First-principles data

compound  case  theory  magnetic moment [μ_B/atom]
tetrataenite (FeNi)  (110) surface, 10.7 Å thick  PBE  1.70